Calculated properties

Rh(C₂H₅)* dissociation to Rh* + C₂H₅* over Al/Rh-terminated RhAl(110) was studied in RPBE//rev-vdW-DF2, where its transition-state energy relative to the adsorbed reactant equals 1.02 eV.

Within PBEsol on HSE06 geometries, Sn on Zn's site with added H (charge +3; 3.3 Å into the amorphous InGaZn4O7 from the interface; nearest its centre are O at 1.8 Å, Zn at 2.0 Å and O at 2.0 Å) in a stack of amorphous Al2O3 on amorphous InGaZn4O7 (remark: atoms' shifts narrowly missed their lab check; one small model of the interface) is found to have a defect-induced Zn 2p core-level binding energy shift (initial-state approximation, single atom at 4.0 Å from the defect centre, lower-valued of 2 groups there) of 0.66 eV, a defect-induced initial-state Zn 2p binding-energy shift for one atom 4.0 Å from the defect center (higher-valued of 2 site types at that distance) of 0.75 eV, a defect-induced initial-state O 1s core-level shift for one atom 4.1 Å from the defect center of 1.23 eV, a defect-induced initial-state O 1s core-level shift for one atom 4.5 Å from the defect center of 0.43 eV and a defect-induced initial-state O 1s core-level shift for one atom 4.6 Å from the defect center of 0.43 eV.

wurtzite Al₀.₈₃Sc₀.₁₇N containing 4.17 at.% yttrium relative to total cations (stress-free, one Al₃₈Sc₈Y₂N₄₈ SQS, homogeneous ferroelectric reversal along the path through the layered-hexagonal nonpolar reference) was studied in r²SCAN+rVV10, where its P_s = ΔP/2 along the c axis equals 120.5 μC/cm², its average anion displacement relative to the cations equals 1.131 Å and its path-averaged effective charge of an anion equals -2.98 e.

Within HSE06 on r²SCAN geometries, a Ga atom (bonded to 4 O; 3.53 Å from the defect) at an O vacancy (charge +2; the missing O was bonded to 1 Ga and 2 Zn; nearest metals Zn at 1.9 Å, Zn at 2.0 Å, Ga at 2.2 Å, Zn at 3.3 Å and Ga at 3.5 Å) in amorphous InGaZnO4 of low density (5.24 g/cm³) (remark: such values missed their lab check; a learned potential made the glass; the sign means little, as η is near 1) is found to have a ⁷¹Ga quadrupolar coupling constant C_Q of -21.6 MHz.

Within LAK on r²SCAN geometries, an O atom (bonded to 3 Ga; 3.25 Å from the defect) at an O vacancy (charge 0; the missing O was bonded to 3 Ga; nearest metals Ga at 1.7 Å, Ga at 1.9 Å, Ga at 3.1 Å, Ga at 3.2 Å and Ga at 3.7 Å) in amorphous Ga2O3 (remark: such values missed their lab check; a learned potential made the glass; includes a lasting rearrangement of the glass) is found to have a ¹⁷O quadrupolar coupling constant C_Q of 4.51 MHz.

Within r²SCAN-D4//PBE0-D3(BJ), the gas-phase reaction InCl2(NEtMe) → InHCl2 + MeN=CHMe (remark: not checked against measurements) is found to have a ΔH‡ (298 K), one step of 133.8 kJ mol⁻¹.

Within r²SCAN+rVV10, an unsupported (101) nanosheet comprising 5 cationic layers of t-HfO₂ (P42/nmc) (1 adsorbed HCl per face per 45 Å² surface unit cell, indices based on a 3.6 × 3.6 × 5.2 Å unit cell) (remark: not checked against measurements) is found to have a distance between cation planes 1 and 2, counting inward from the surface (average of top and bottom faces) of 2.924 Å and a distance between cation planes 2 and 3, counting inward from the surface (average of top and bottom faces) of 2.935 Å.

An Al atom (bonded to 5 O at 1.76 to 2.20 Å; 3.9 Å into the amorphous Al2O3 from the interface at the N face (000-1) of GaN) in a stack of Al₂O₃ layer on the (0001) surface of GaN was studied in PBEsol ΔSCF on HSE06 geometries (remark: atoms' shifts narrowly missed their lab check; one small model of the interface; the glass has partly ordered; the frozen core made Al's shifts 12% off in test molecules), where its Al 2p binding energy shift relative to the average inside the amorphous Al₂O₃ equals 0.26 eV, its initial-state shift ΔE_B of the Al 2p level relative to its mean in the interior of the amorphous Al₂O₃ equals 0.30 eV and its electronic relaxation contribution to the Al 2p BE shift from the average over interior aluminum atoms of the amorphous Al₂O₃ equals -0.04 eV.